[PBEsol on HSE06 geometries] wurtzite ZnO (P63mc), Li on Zn's site next to Mg on Zn's site, charge 0, spin 1/2, about Cs symmetry, nucleus: Zn with 4 O at 1.93 to 2.02 Å, 2.02 Å from the atom with the most spin (remark: another electronic state than HSE06's): quadrupole coupling eQVzz/h of ⁶⁷Zn = 7.86 MHz, net spin on the atom (in its Voronoi cell) = 0.015 electrons
[r2SCAN on HSE06 geometries] alpha-Al2O3 (R-3c), Zn on Al's site next to Zr on Al's site, charge +1, spin 1/2, about C1 symmetry, nucleus: Zn with 5 O at 1.88 to 2.23 Å, part of the defect, 2.41 Å from the atom with the most spin: quadrupole coupling eQVzz/h of ⁶⁷Zn = 32.4 MHz, net spin on the atom (in its Voronoi cell) = 0.041 electrons
[hybrid DFT (HSE06)] rutile tin(IV) oxide, Zn-H pair (Zn_Sn–H_i), charge 0, spin 1/2, about C1 symmetry, nucleus: Zn with 4 O at 1.95 to 2.18 Å, part of the defect, 2.35 Å from the atom with the most spin: quadrupole coupling eQVzz/h of ⁶⁷Zn = 24.0 MHz, field-gradient asymmetry η = 0.55, net spin on the atom (in its Voronoi cell) = -0.003 electrons, net s spin on the atom (in its PAW sphere) = -0.001 electrons, net p spin on the atom (in its PAW sphere) = -0.002 electrons
[DD-PBE0 on HSE06 geometries] indium gallium zinc oxide (P2/m, No. 10), N-N pair (N_O–N_O), Ga and Zn ordered in rows, charge +2, spin 1, on the O site with 2 Ga and 2 Zn at a mean 1.99 Å and the O site with 3 In and 1 Zn at a mean 2.12 Å, about C1 symmetry, nucleus: Zn with 3 O at 1.89 to 2.02 Å and 2 N at 2.01 to 2.19 Å, 2.01 Å from the atom with the most spin (remark: the ground state is unsure): quadrupole coupling eQVzz/h of ⁶⁷Zn = -29.5 MHz, net spin on the atom (in its Voronoi cell) = 0.037 electrons